{"compound": "Mg3W2Al18", "space_group": "Fd-3m", "system": "(111) surface, ending in 3 Al over 3 Al and 6 Al", "method": "r²SCAN", "work function [eV]": 4.46}
{"compound": "normal spinel Mg2TiO4", "space_group": "Fd-3m", "system": "(100) surface, ending in half a plane of Mg2O4 over Ti", "method": "r²SCAN", "filled surface states above valence top [eV]": 1.33, "empty surface states below conduction bottom [eV]": 0.21, "tensile surface stress averaged over directions [N/m]": -1.1}
{"compound": "ScVO4", "space_group": "Cmcm", "system": "V vacancy", "method": "r²SCAN with HSE06 band edges", "remark": "further charges may be stable", "unpaired electrons (charge -3)": 0.00}
{"compound": "cubic ordered Mg0.25Hg0.75S", "space_group": "P-43m", "system": "Al at the Mg position (Al_Mg), at the chemical potential limit most favorable to the defect", "method": "r²SCAN+rVV10 with HSE06 band edges", "remark": "further charges may be stable", "formation energy with Fermi level in mid gap [eV]": -0.63}